Crystal  Space group  System  Theory  Result
MgHfCu₄Zn₂ intermetallic  No. 123  -  GAM  mean density of states in a window of roughly ±0.2 eV centred on E_F 0.367 states/eV per atom
CaMgLa₂ intermetallic  No. 25  -  r2SCAN+SOC  mean density of states in a window of roughly ±0.2 eV centred on E_F 1.187 states/eV per atom; ⟨v_F⟩ 2.994 10⁵ m/s
BaAu₂Sn₂ intermetallic  No. 139  -  SCAN  mean density of states in a window of roughly ±0.2 eV centred on E_F 0.422 states/eV per atom
Ag₄NiAu intermetallic  No. 123  in the Rh₄NiAu lattice  DFT (PBEsol)  mean density of states in a window of roughly ±0.2 eV centred on E_F 0.386 states/eV per atom